Simulation summary

Calculations on the gallium antimonide GaSb (No. 216) (stretched along [100] with all other stress components relaxed to a constant 2 GPa hydrostatic tension, stress and strain in excess of their hydrostatic values) with DFT-r2SCAN yield a true tensile stress σ at ε = 15% of 8.69 GPa, a true tensile stress σ at ε = 17.5% of 9.72 GPa, a true tensile stress σ at ε = 20% of 10.5 GPa, a true tensile stress σ at ε = 22.5% of 11.1 GPa, a true tensile stress σ at ε = 25% of 11.6 GPa and a true tensile stress σ at ε = 27.5% of 11.9 GPa.
Calculations on an ordered alloy with Sn on 1 of 16 Mo sites in Mo (Im-3m) (neutral Mo15Sn cell of symmetry Pm-3m, in tension along [100], other stresses relaxed) with DFT-PBEsol yield a true tensile stress σ at ε = 1% of 3.14 GPa, a true tensile stress σ at ε = 2.5% of 7.50 GPa, a true tensile stress σ at ε = 5% of 13.8 GPa, a true tensile stress σ at ε = 7.5% of 18.7 GPa, a true tensile stress σ at ε = 10% of 21.9 GPa and a true tensile stress σ at ε = 12.5% of 22.8 GPa.
Calculations on an ordered alloy with Cd substituting for 1 of 16 W atoms in W (No. 229) (neutral W15Cd supercell, space group Pm-3m, uniaxial tension along [100], transverse stresses relaxed) with DFT-PBEsol yield a true tensile stress σ at ε = 15% of 21.6 GPa and a true tensile stress σ at ε = 17.5% of 21.1 GPa.
With DFT-PBEsol, we obtain for SiO2 (No. 92) (α-cristobalite structure, tension along [100] under uniaxial stress) (remark: the structure may change to another form before the highest stress; past the peak, where the crystal may have given way) a true tensile stress σ at ε = 37.5% of 42.7 GPa.